Calculated properties

cerium sulfide iodide (Pbca, orthorhombic) was studied in r2SCAN+rVV10, where its formation energy from the elements equals -2.09 eV/atom.

Gd2 Sb4 Zn1 (P-4m2, tetragonal) was studied in r2SCAN+rVV10, where its modulus of the zinc nuclear quadrupole coupling e²Qq/h equals 3.14 MHz and its highest Zn NQR frequency equals 0.941 MHz.

Within r2SCAN+rVV10, In1 La3 Se2 (Immm, orthorhombic) is found to have a plasma frequency of 2.42 eV, an RMS Fermi velocity of 4.85 ×10⁵ m/s, an electrical resistivity times electron MFP of 41.6 ×10⁻¹⁶ Ω m², a lowest plasma frequency ωp of 2.15 eV, a largest principal plasma frequency of 2.59 eV and a ρ × λ (best axis) of 33.5 ×10⁻¹⁶ Ω m².

Within DFT (r2SCAN), O12 P4 Tl2 Yb1 (I-4, tetragonal) is found to have a Vzz(Tl) of 8.47 ×10²¹ V/m², a Tl quadrupolar asymmetry parameter ηQ of 0.33, a Vzz(P) of -8.18 ×10²¹ V/m² and a P quadrupolar asymmetry parameter ηQ of 0.56.

Within DFT (r2SCAN), LaY2ZrN4 (P2/m) is found to have a reflectance at 450 nm of 23 %, a reflectance at 550 nm of 18 %, a reflectance at 633 nm of 11 % and a reflectance at 650 nm of 9 %.

Ba2 Nd1 O6 Pa1 (Fm-3m, cubic) was studied in r2SCAN shifted to the HSE06 gap (remark: 4f levels left out), where its n∞ equals 1.93, its high-frequency dielectric constant equals 3.72, its index of refraction n for 589 nm light equals 1.96, its constringence equals 41, its direct optical absorption onset E_onset at 1 μm⁻¹ equals 5.94 eV and its computed absorption onset relative to the band gap equals 0.70 eV.

Cl8 Na1 Rb2 U1 (P2/m, monoclinic) was studied in r2SCAN+U shifted to the HSE06 gap, where its computed absorption onset relative to the band gap equals 0.08 eV, its direct optical absorption onset E_onset at 10 μm⁻¹ equals 4.03 eV, its linear absorption coefficient (direct transitions, 589 nm) equals 0.00 per μm and its theoretical maximum power conversion efficiency of a 0.5 μm thick solar cell from direct absorption equals 10.5 %.

Within r2SCAN+rVV10, Np1 Rb2 Sr1 Te4 (P2/m, monoclinic) is found to have a band center ε_5s − E_VBM of occupied Te states of -9.81 eV, a 5p-projected electron count per Te site in the occupied bands of 4.9 and a band center ε_5p − E_VBM of occupied Te states of -1.39 eV.